Calculated properties

DFT (r2SCAN) gives PtSi [Pnma, #62] (MnP structure with b < a < c, sheared on the (010) plane in the [100] direction, remaining stresses relaxed to zero) (remark: in r2SCAN the structure is unstable, or nearly so, even before it's strained) a length of the most stretched Pt–Si bond at 17.5% shear strain of 3.135 angstrom, a length of the most stretched Pt–Si bond at 21% shear strain of 3.242 angstrom, a length of the most stretched Pt–Si bond at 24.5% shear strain of 3.348 angstrom, a length of the most stretched Pt–Si bond at 28% shear strain of 3.454 angstrom and a length of the most stretched Pt–Si bond at 29.8% shear strain of 3.513 angstrom.